Calculated properties

| formula | symmetry | case | functional | remark | result |
|---|---|---|---|---|---|
| B2 ZnAu | - | V_Au× center, 32-atom cell | r2SCAN | - | average outward displacement of the defect's nearest neighbors -0.078 Å; maximum host-atom displacement 0.078 Å |
| Na4H3F (110) | P4/mmm | 12.0 Å film | HSE06@PBE | - | theoretical energy gap 4.34 eV |
| SnGeCr2Te6 | - | nanosheet | revTPSS | doubtful: it includes the strain energy of another functional's geometry | ΔH_f -0.16 eV/atom |
| Si3H | P-3m1 | sheet, 2 layers | LDA | - | E_vac − E_CBM 3.96 eV |
| Na2LiGa3S3Se3 | P31m | - | PBE | - | ΔH_f -0.78 eV/atom |
| Hf3SnSe8 | P-3m1 | - | PBE+D3(BJ) | - | density of states within about 0.4 eV of the Fermi energy 0.180 states/eV per atom |
| TiVO4 | Cmmm | - | r2SCAN | - | magnetization M 0.17 μB/atom |
| Sn5PbCd2Se2Te6 | Fmmm | - | optB88-vdW | doubtful: it includes the strain energy of another functional's geometry | ΔH_f -0.34 eV/atom |